Mg/Hf co-substituted wurtzite-type AlN with cation fractions x_Mg = 25% and x_Hf = 25% and the dopants segregated into completely filled [0001] columns, Al₂₄Mg₁₂Hf₁₂N₄₈ periodic cell, no epitaxial constraint, relaxed lattice by r2SCAN+rVV10 -> mean BEC of Al perpendicular to c 2.64 e, average cc component of the Born effective charge tensor of Al 2.72 e, mean BEC of Mg perpendicular to c 1.89 e, average cc component of the Born effective charge tensor of Mg 2.15 e, mean BEC of Hf perpendicular to c 3.50 e, average cc component of the Born effective charge tensor of Hf 4.32 e
3C-SiC (F-43m) containing 3.0×10²¹ cm⁻³ of substitutional In_C (6.25% of the C sublattice), without spin-orbit coupling, periodic arrangement of neutral dopant atoms, undoped bulk r2SCAN cell dimensions by TASK on r2SCAN geometries (remark: not checked against measurements; the conduction band edge is ill-defined) -> minority-spin energy shift of the lowest split CBM component (doped minus undoped) -0.759 eV, spectral weight carried by the lowest level split from the bottom of the conduction band, for minority spin 27 %, doping-induced conduction-band-edge shift ΔE_c for the second-lowest split component (minority spin) 0.383 eV, spectral weight of the 2nd-lowest sublevel of the split CB edge for minority spin 63 %
gas-phase ligand-exchange reaction (η5-C5H5)Ni(C3H5) + BCl₃ → (η5-C5H5)NiCl + BCl₂CH₂CHCH₂ by r2SCAN-D4//ωB97X-D3(BJ) (remark: not checked against measurements; spin-contaminated) -> enthalpy of the singlet transition state for step 1 of 2 relative to the separated reactants at 298 K 48.3 kJ/mol
tetragonal copper dialuminide (I4/mcm), substitutional potassium on the aluminum site by r²SCAN -> K magnetic moment 0 μ_B, defect relaxation volume 19.5 Å³, shortest K-Cu interatomic distance 2.87 Å, shortest K-Al interatomic distance 2.95 Å
non-crystalline In-Zn oxide of metal composition In:Zn = 1:3, Zn atom (bonded to 4 O; 2.83 Å from the defect) at an O vacancy with one H 2.5 Å away (charge -1; as H on metal; the missing O was bonded to 1 In and 3 Zn; the metals nearest to the vacant site are Zn at 1.5 Å, Zn at 1.7 Å, In at 2.1 Å, Zn at 2.1 Å and Zn at 3.1 Å) by LAK on r2SCAN geometries (remark: such values missed their lab check; a learned potential made the glass; it may ionize in a larger cell; metals trap two of the electrons, and in HSE06 such forms are almost never as stable as charge +1) -> electric quadrupole interaction constant C_Q(⁶⁷Zn) 22.2 MHz
β-silicon nitride (P6₃/m), substitutional magnesium on the silicon site neighboring substitutional titanium on the silicon site, total spin moment of 0 μB in the 0 charge state and 1 μB in the -1 charge state, with a metastable structure in the -1 charge state by DD-r2SCAN (remark: such values missed their lab check) -> vertical photoluminescence energy for electron capture at charge 0 2.21 eV, vertical absorption energy for exciting a valence band electron to the defect at charge 0 4.74 eV
cubic metallic rhodium (Fm3̄m), tungsten as a solute on the (111) face, W dopant occupying a surface Rh lattice site in the middle of the terrace, one dopant per 8.0 Å step length, non-reconstructed (332) vicinal slab, 12.3 Å terraces, close-packed B-step with a triangular microfacet by PBEsol (remark: converged only to about 0.04 eV) -> change in work function (Φ − Φ_clean) 0.09 eV
bixbyite indium sesquioxide (Ia3̄), substitutional zinc on the indium site neighboring substitutional zirconium on the indium site, charge +1, spin 1/2, on the In site with 6 O at a mean 2.19 Å and the In site with 6 O at a mean 2.19 Å, about C1 symmetry, nucleus: O with 1 Zn at 2.05 Å and 3 In at 2.19 to 2.24 Å, 2.86 Å from the atom with the most spin by HSE06 -> ¹⁷O A-tensor eigenvalue of smallest magnitude 3.18 MHz, principal component of A(¹⁷O) with the second-largest magnitude 3.47 MHz, principal component of A(¹⁷O) with the largest absolute value -19.0 MHz, core-polarisation term of the isotropic ¹⁷O HFCC 6.21 MHz
(101) face of α-cristobalite (SiO₂) bearing 4.9 single silanols (≡Si–OH) per square nanometre, reaction O-AlMe(OiPr)* + H2O → O-AlMe(OH)* + iPrOH (co-reactant's ligand exchange; following O-H* + AlMe2(OiPr) → O-AlMe(OiPr)* + CH4; the grafted Al is bonded to one O and one OH of the surface), 1.63 nm² supercell by r2SCAN+rVV10 -> E_HOMO (slab, vs. vacuum, after reaction, any gas product removed) -7.33 eV, lowest unoccupied orbital energy of the slab on the vacuum scale after the step, once any gaseous product has left -1.82 eV, change in outward dipole moment per cell from the pre-reaction to the post-reaction surface (any gaseous product removed) -0.33 e Å
wurtzite gallium(III) nitride (P6₃mc), substitutional fluorine on the nitrogen site neighboring substitutional zinc on the gallium site, spin-1/2 center with charge 0 and roughly C1 symmetry by DD-PBE0 on HSE06 geometries (remark: this charge is never the stable one) -> total fluorine spin population 0.13 electrons, total gallium spin population 0.49 electrons, total nitrogen spin population 0.35 electrons, total zinc spin population 0.03 electrons
Ca interstitial in a-Ga₂O₃, charge q = +2, E_F − E_VBM = E_g/2, mean of the per-cell minimum-energy sites by r2SCAN+rVV10 on r2SCAN geometries (remark: not checked against measurements; a learned potential made the glass) -> solution energy with bulk calcium as the reference state -6.10 eV, solution energy (atomic Ca reference) -8.34 eV
In interstitial in a-Ru₅₀Ti₅₀, relaxed from the largest voids, site-averaged by RPBE on r2SCAN geometries (remark: the same calculation in r2SCAN missed its lab check; a learned potential made the glass; some hops end in hardly any well; single hops understate the barrier to diffusion) -> minimum single-hop barrier 1.02 eV
cubic scandium trialuminide (Pm3̄m), substitutional potassium on the scandium site, rich limits from the elemental reference phases or the onset of spontaneous vacancy formation, neglecting secondary compound phases by RPBE on r2SCAN geometries (remark: not checked against measurements) -> heat of solution of bulk potassium at the Al-rich limit 2.29 eV, heat of solution of bulk potassium at the Sc-rich limit 4.04 eV
gas-phase ligand-exchange reaction PtH(CH₃)(CO)₂ + SiH₄ → PtH₂(CO)₂ + SiH₃CH₃ by PBE0-D3(BJ) on a saddle from the learned potential OrbMol-v2 (remark: not checked against measurements; DFT didn't confirm this saddle) -> TS electronic energy relative to the isolated reactants (singlet surface, step 2 of 2) 111.2 kJ/mol
non-crystalline In-Ga oxide of metal composition In:Ga = 1:5, O atom (neighbours Ga at 1.85 Å (which has 4 O), Ga at 1.97 Å (5 O), In at 2.07 Å (4 O)), melt-quench model no. 7, without defects by r²SCAN (remark: not checked against measurements; a learned potential made the glass) -> initial-state oxygen 1s core-electron binding energy minus its mean value in the film without defects 0.29 eV
AlN(101̄0) passivated with one NH₂ group on every outermost Al and one H atom on every outermost N, band of the N-C stretch of CH2 bonded to C and N (mixed with the N-C stretch of CH3 bonded to N; 2 modes per cell) at the reacting site after the step N-H* + Hf(NEtMe)4 → N-Hf(NEtMe)3* + HNEtMe, cell area 0.9 nm² by r2SCAN+rVV10 (remark: not checked against measurements; noisy force constants; the product may have lower forms) -> integrated IR absorption intensity per cell, polarised along the surface normal 18 km/mol
extra rhodium atom in phosphosilicate glass with a 1:8 P-to-Si ratio, 0 charge state, average over supercells by r²SCAN (remark: not checked against measurements; the glass is a bond-switching model) -> barrier to diffuse 10 Å from its lowest-energy site 1.58 eV
interstitial O near the orthorhombic Hf₀.₅Zr₀.₅O₂(100)/amorphous SiO₂ interface, 1.6 Å into the orthorhombic Hf0.5Zr0.5O2 from interface 2, bonded to 2 Hf + 1 O + 1 Zr at charge +2, bonded to 1 Hf + 2 Zr at charge -2 by HISS (remark: one site in one model; its depth differs with its charge; the same calculation in HSE06 missed its lab check) -> effective electron correlation energy, U_eff, of the defect in charge state +1 0.30 eV
cubic indium(III) phosphide (F4̄3m), substitutional sodium on the indium site, total magnetic moment 1 μB for q = -1 and 0 μB for q = -2 by r²SCAN -> ΔQ in the one-dimensional configuration coordinate diagram (-1/-2) 2.95 amu^½ Å, largest atomic displacement between the -1 and -2 charge states 0.26 Å
rutile TiO2, (111) film at 0% biaxial strain, space group P42/mnm, the ideal rutile cell's axes a ≤ b by LDA (remark: the same calculation in r2SCAN+rVV10 missed its lab check; r2SCAN+rVV10 missed a lab check of how strain shifts anatase's soft mode; undoped rutile TiO2 comes out much too soft) -> soft-mode dielectric strength normalised to the sum over all polar phonons (E ∥ a) 0.97, relative contribution of the soft mode to the lattice dielectric constant along b 0.97
gas-phase dissociative electron attachment e⁻ + BH(iPr)2 → B(iPr)2⁻ + H by r2SCAN-D4//ωB97X-D3(BJ) (remark: not checked against measurements) -> thermochemical threshold E_th(0 K) 4.12 eV
Al(C₂H₅)₂Cl on Al/Ru-terminated RuAl(110) by detailed balance with unit sticking on rev-vdW-DF2 (remark: this method missed its lab check on binding energies; some starts fell apart, so it may be short-lived) -> base-10 logarithm of the desorption rate constant in s⁻¹ at 200 °C -5.8, base-10 logarithm of the desorption rate constant in s⁻¹ at 300 °C -1.5, base-10 logarithm of the desorption rate constant in s⁻¹ at 400 °C 1.5
non-crystalline In-Ga oxide of metal composition In:Ga = 1:1, In atom (bonded to 6 O; 2.69 Å from the defect) at interstitial H (charge -1; as H on metal; nearest metals Ga at 1.6 Å, In at 2.0 Å, Ga at 2.7 Å, In at 2.7 Å and Ga at 3.3 Å) by r²SCAN (remark: such values missed their lab check, which had only other elements; a learned potential made the glass; usually not the lowest form at this charge) -> ¹¹⁵In NMR quadrupolar coupling parameter C_Q 186 MHz, asymmetry parameter η of the electric field gradient tensor 0.86
non-crystalline In-Ga oxide of metal composition In:Ga = 3:1, O atom (bonded to 2 In and 2 Ga; 2.74 Å from the defect) at an O vacancy (charge +2; the missing O was bonded to 3 In; nearest metals In at 2.4 Å, In at 2.6 Å, In at 2.8 Å, In at 2.8 Å and Ga at 2.9 Å) by LAK on r2SCAN geometries (remark: such values missed their lab check; a learned potential made the glass) -> nuclear quadrupole coupling constant C_Q of ¹⁷O 4.14 MHz
magnesium- and tantalum-codoped wurtzite AlN, with 25% and 12.5% of cation sites occupied, respectively, (0001) film, -3% biaxial strain, Al₃₀Mg₁₂Ta₆N₄₈ SQS cell, homogeneous polarization switching via the h-BN-like structure by r2SCAN+rVV10 -> mean anion displacement relative to the cations 1.293 Å, average effective charge carried by an anion during switching -2.92 e
alpha-aluminium oxide (R3̄c), substitutional gallium on the aluminum site neighboring an interstitial copper atom, charge +2, spin 1/2, about C1 symmetry, nucleus: O with 4 Al at 1.90 to 2.10 Å and 1 Cu at 2.00 Å, 2.0 Å from the atom with the most spin by HSE06 -> p-orbital spin population in the atom's PAW sphere 0.036 electrons
cubic Al₃InP₄ (P4̄3m), interstitial hydrogen atom, ordered alloy by HSE06 -> minimum H–P interatomic distance in charge state +1 1.44 Å, minimum H–Al interatomic distance in charge state -1 1.92 Å
amorphous GeSe2, reaction Ge-Se + H2O → Ge-OH + H-Se of one molecule with one Ge-Se bond, mean over 3 typical bonds by r2SCAN on r2SCAN+rVV10 geometries (remark: the same calculation in r2SCAN+rVV10 missed its lab check on reaction energies; a learned potential made the glass) -> Δ_rE relative to the infinitely separated molecule and glass, negative if exoergic 0.57 eV
gaseous Cr(CO)4(OH2), name: aquatetracarbonylchromium by ωB97M-V//ωB97X-D3(BJ) -> proportion of Cr 3d character in the vertically ionised molecular orbital 67 %, proportion of O 2p character in the vertically ionised molecular orbital 18 %, proportion of C 2p character in the vertically ionised molecular orbital 12 %, r_rms (ionized orbital, vertical ionization) 1.6 Å
protonolysis channel of the gas-phase ReF₆ + (CH₃)₃CNH₂ reaction leading to Re((CH₃)₃CNH)F₅ + HF by ωB97X-D3(BJ) -> new Re–N bond length in the first product 1.88 Å, Mayer bond order between the newly bonded Re and N atoms in the first product 1.48, Hirshfeld charge of Re in the first product 0.81 e, newly formed H–F bond distance in product 2 0.93 Å, Mayer bond order between the newly bonded H and F atoms in the second product 0.97
Al,P-codoped polar orthorhombic Hf₀.₅Zr₀.₅O₂ (Pca2₁) with 3.12% Al and 3.12% P on the cation sites, unstressed, one Hf₁₅Zr₁₅AlPO₆₄ special quasi-random structure, single-domain, long axis labelled 1, positive 3 along the polarization relative to the fluorite parent phase by r2SCAN+rVV10 -> clamped-ion piezoelectric coefficient e33 0.57 C/m2, internal-strain contribution to the piezoelectric constant e33 -2.02 C/m2, C33 (clamped-ion) 457 GPa
aqueous cleavage of the Ge-Ge bond of Ge(OGeH3)2(GeH3)-GeH3 (a cluster model of germanium under its native oxide) by HF, plus 3 explicit H2O, etchant conc. 1 M, proceeding associatively by ωB97M-V/SMD//B3LYP-D4 (remark: this method missed its lab check; the change with temperature is unreliable; rough, as its top isn't a saddle; ωB97M-V's barriers for Ge and SiGe are far above those from measured etch rates) -> Gibbs energy of activation at 80 °C taken as the largest increase from the reactants or any preceding minimum 134.6 kJ/mol, log10(k_Eyring/s⁻¹) per bond at 80 °C with 1 mol/L etchant -7.0